Computed values

Task: estimate the r2SCAN+rVV10 result for Lu substituting for Ta (6-fold site) in TaN [P-62m] (1 in 18) (remark: doubtful: it includes the strain energy of another functional's geometry).
Answer: substitution energy -0.82 eV

Task: estimate the hybrid DFT (HSE06) result for the (110) InZnZr2 surface [Pmmm] (5.0 Å thin film).
Answer: work function 4.43 eV

Task: estimate the r2SCAN+rVV10 result for Au at the Ag position in 2H-AlAgO2 (1/8 substitution).
Answer: substitution energy 0.19 eV

Task: estimate the HSE06+D3(BJ) result for a neutral Sn vacancy (site 1 of 5) in Sn7ZnO8 [Amm2] (32-atom cell).
Answer: calculated widest gap near the Fermi level 1.279 eV and calculated gap between filled and empty levels 0.169 eV

Task: estimate the PBE0 result for Ir4Sb3AsS4 [R3].
Answer: calculated band gap 2.69 eV

Q: What does HSEsol give for a (001)-cut slab of Cu2AuPd2 (~9 Å thick ({110} of the parent tetragonal lattice))?
A: The work function is 4.76 eV.

Task: estimate the DFT (PBEsol) result for a neutral Zr-on-Hf antisite (site 2 of 2) in ordered Hf0.5Zr0.25Ti0.25O2 [Pm] (supercell of 24 atoms).
Answer: mean outward shift of the defect site's first shell of neighbours 0.007 Å and largest shift of a host atom 0.015 Å

Q: What does DFT (r2SCAN) give for B substituting for C in HfZrCN [I-4m2] (1 in 8)?
A: The density of states within about 0.4 eV of the Fermi level is 0.232 states/eV per atom.